Q: What does r²SCAN give for orthorhombic thallium manganese zirconium sulfide TlMnZrS3 [Cmcm, #63]?
A: The sizes of spin moments (with spin-orbit coupling, Mn) is 3.74 μB and the sizes of spin moments (with spin-orbit coupling, Zr) is 0.24 μB.

Q: What does r2SCAN+U give for orthorhombic NaNpO2(OH)2 [P212121, #19]?
A: The sizes of spin moments (with spin-orbit coupling, Np) is 1.51 μB and the net spin moment (with spin-orbit coupling) is 1.87 μB per formula unit.

Q: What does r²SCAN give for tetragonal Zr-Ti-Bi compound ZrTiBi [I4/mmm, #139]?
A: The sizes of spin moments (with spin-orbit coupling, Ti) is 0.86 μB.

Task: estimate the r²SCAN result for tetragonal lithium thallium palladium fluoride LiTlPdF6 [P42nm, #102].
Answer: sizes of spin moments (with spin-orbit coupling, Pd) 1.41 μB

Q: What does r2SCAN+U give for monoclinic BiMnFeCmO6 [P21, #4]?
A: The sizes of spin moments (with spin-orbit coupling, Mn) is 2.77 μB, the sizes of spin moments (with spin-orbit coupling, Fe) is 3.38 μB, the sizes of spin moments (with spin-orbit coupling, Cm) is 6.19 μB and the net spin moment (with spin-orbit coupling) is 0.16 μB per formula unit.

Task: estimate the r²SCAN result for Sr3Os2O9 [R-3m].
Answer: sizes of spin moments (with spin-orbit coupling, Os) 0.59 μB

Q: What does r2SCAN+rVV10 give for K3Bi3NpS8 [R-3m]?
A: The sizes of spin moments (with spin-orbit coupling, Np) is 2.79 μB.

Task: estimate the r2SCAN+U result for orthorhombic TlRa2Cu2CmO7 [Pmm2, #25].
Answer: sizes of spin moments (with spin-orbit coupling, Cu) 0.55 μB and sizes of spin moments (with spin-orbit coupling, Cm) 6.29 μB

Q: What does r2SCAN+U give for trigonal AcFePoO6 [P-31c, #163]?
A: The sizes of spin moments (with spin-orbit coupling, Fe) is 4.02 μB.

Q: What does r²SCAN give for cubic rubidium americium oxide RbAmO3 [Pm-3m, #221]?
A: The sizes of spin moments (with spin-orbit coupling, Am) is 3.81 μB.

Task: estimate the r²SCAN result for tetragonal manganese platinum germanide MnPt9Ge2 [P4/mmm, #123].
Answer: sizes of spin moments (with spin-orbit coupling, Mn) 4.18 μB

Task: estimate the r²SCAN result for rhombohedral Fe-Ir-Cu compound FeIr2Cu [R-3m, #166].
Answer: sizes of spin moments (with spin-orbit coupling, Fe) 3.05 μB and sizes of spin moments (with spin-orbit coupling, Ir) 0.21 μB